AlBrCl on Al-terminated Al3Ta(110) / rev-vdW-DF2 / shortest Al-Ta distance (adsorbate Al, surface Ta): 2.61 Å / shortest bond between an Al atom of the adsorbate and an Al atom of the surface: 2.90 Å / shortest Br-Al distance (adsorbate Br, surface Al): 2.90 Å / shortest Cl-Al distance (adsorbate Cl, surface Al): 2.70 Å / d_Al–Br of the adsorbed species: 2.37 Å / d_Al–Cl of the adsorbed species: 2.22 Å